Calculated properties

A neutral Ag vacancy (next to 2 S) in Ag2TeS (Cmc21) (32-atom cell) was studied in r2SCAN+D4, where its density of states N(E) averaged over approximately E_F ± 0.4 eV equals 0.136 states/eV per atom. Hf2Ge (P-62m) was studied in HSE12s, where its density of states N(E) averaged over approximately E_F ± 0.4 eV equals 0.372 states/eV per atom. Zr6IrBiSb (P-6) was studied in PBEsol, where its density of states N(E) averaged over approximately E_F ± 0.4 eV equals 0.819 states/eV per atom and its mixing enthalpy with respect to P-62m Zr6IrSb2 and P-62m Zr6IrBi2 equals -1.111 meV per atom. HfTiS2 (Imm2) was studied in LDA, where its density of states N(E) averaged over approximately E_F ± 0.4 eV equals 0.253 states/eV per atom. ZrTe3 (P21/m) was studied in rVV10, where its density of states N(E) averaged over approximately E_F ± 0.4 eV equals 0.336 states/eV per atom. V3S5 (P1) was studied in PBEsol, where its density of states N(E) averaged over approximately E_F ± 0.4 eV equals 0.427 states/eV per atom, its spin polarization ratio near the Fermi energy equals 23.62 % and its largest atomic spin magnetic moment equals 0.522 Bohr magnetons. Within HSE06, Mo2P3 (P-6m2) is found to have a density of states N(E) averaged over approximately E_F ± 0.4 eV of 0.156 states/eV per atom. Within PBEsol, ZrNi4In (F-43m) is found to have a density of states N(E) averaged over approximately E_F ± 0.4 eV of 0.832 states/eV per atom. A neutral antimony-site vacancy (next to 3 Cu) in Sr2NiCuSb2 (P-6m2) (periodic cell with 24 atoms) was studied in PBEsol (remark: doubtful), where its density of states N(E) averaged over approximately E_F ± 0.4 eV equals 0.438 states/eV per atom. Within PBEsol, a substitutional tantalum impurity at the zirconium site in ZrCrNi4 (F-43m) (1/4 substitution) (remark: not the ground state) is found to have a density of states N(E) averaged over approximately E_F ± 0.4 eV of 1.042 states/eV per atom, a spin polarization ratio near the Fermi energy of 8.73 %, a total magnetization of the cell of 17.64 Bohr magnetons and a largest atomic spin magnetic moment of 3.146 Bohr magnetons. Within r2SCAN-L, Si5C7 (Pmm2) is found to have a density of states N(E) averaged over approximately E_F ± 0.4 eV of 0.113 states/eV per atom. Within r2SCAN+D3(BJ), a substitutional indium impurity at the tin site in NbSn2S6 (C2/m) (1/12 substitution) (remark: doubtful: the cells may differ in a second way, such as a distortion that only some of them made, so their differences needn't come from the stated change) is found to have a density of states N(E) averaged over approximately E_F ± 0.4 eV of 0.235 states/eV per atom. A substitutional manganese impurity at the ruthenium site (site 2 of 2) in 6H-BaRuO3 (1/6 substitution) was studied in r2SCAN (remark: doubtful: the cells may be in different spin or electronic states, so their differences needn't come from the stated change), where its density of states N(E) averaged over approximately E_F ± 0.4 eV equals 0.263 states/eV per atom. tetragonal SnO was studied in optB88-vdW, where its density of states N(E) averaged over approximately E_F ± 0.4 eV equals 0.048 states/eV per atom. Within PBEsol, ZrTaNi2Ge4 (P4mm) is found to have a density of states N(E) averaged over approximately E_F ± 0.4 eV of 0.614 states/eV per atom. Within SOGGA, a substitutional chromium impurity at the vanadium site (site 2 of 2) in V4InC2As (P-6m2) (1/16 substitution) is found to have a density of states N(E) averaged over approximately E_F ± 0.4 eV of 0.631 states/eV per atom. Within BEEF-vdW, La2NiZn3 (Pmm2) is found to have a density of states N(E) averaged over approximately E_F ± 0.4 eV of 0.892 states/eV per atom. Within MS0, Fe substituting for Os in ThOs2 (Fd-3m) (1 in 16) is found to have a density of states N(E) averaged over approximately E_F ± 0.4 eV of 0.964 states/eV per atom, a spin polarization ratio near the Fermi energy of -1.15 %, a total magnetization of the cell of 2.229 Bohr magnetons and a largest atomic spin magnetic moment of 2.485 Bohr magnetons. Within r2SCAN, a substitutional magnesium impurity at the scandium site in Sc2Pd4ZnIn (R-3m) (1/8 substitution) is found to have a density of states N(E) averaged over approximately E_F ± 0.4 eV of 0.492 states/eV per atom. HfTiF6 (Fm-3m) was studied in PBEsol+SOC, where its density of states N(E) averaged over approximately E_F ± 0.4 eV equals 0.442 states/eV per atom, its largest atomic spin magnetic moment equals 1.517 Bohr magnetons and its magnitude of the largest atomic orbital magnetic moment equals 0.077 Bohr magnetons. Sc5Te8 (C2/m) was studied in WC, where its density of states N(E) averaged over approximately E_F ± 0.4 eV equals 0.298 states/eV per atom. Within PBEsol, a neutral calcium-site vacancy (10-fold site) in Ca5Ag (C2/m) (periodic cell with 36 atoms) is found to have a density of states N(E) averaged over approximately E_F ± 0.4 eV of 1.099 states/eV per atom. A substitutional niobium impurity at the tungsten site in W2ReO9 (Cmmm) (1/4 substitution) was studied in r2SCAN, where its density of states N(E) averaged over approximately E_F ± 0.4 eV equals 0.095 states/eV per atom. Within r2SCAN, a neutral Ni vacancy (9-fold site) in ScNiAl (P31m) (27-atom cell) is found to have a density of states N(E) averaged over approximately E_F ± 0.4 eV of 0.666 states/eV per atom.